Compound  Space group  Functional  Bulk modulus B0 [GPa]
Al4NPAs2  I-4  GFN1-xTB (tight binding)  74
BaCaSnF8  Cm  GGA-PBEsol  53
BaLuTe2  R-3m  GGA-PBEsol  49
Cd3Zn2S4Te  R3m  GGA-PBEsol  61
IrCu2Al4  Cmmm  GGA-PBEsol  147
ZrMoN  P4/nmm  HSE  269
B5P4Sb  Imm2  GFN1-xTB (tight binding)  153
Ga5NP4  Imm2  PET-MAD-S 1.6 (machine-learned potential)  92
BaCdGa  P63/mmc  GGA-PBEsol  32
LaInSe2  R3m  GGA-PBEsol  36
Sc2ZnO4  R3m  rigid-ion Morse (force field)  167
RaCaSe2  R-3m  SOGGA  44
Pt4Cd  R-3m  PET-OMAD-S (machine-learned potential)  218
Sr2MgLi  P4mm  GGA-PBEsol  16
Cu3C  P6322  SG4  150
BaSrCu4O6  C2/m  MACE-MPA-0 (machine-learned potential)  82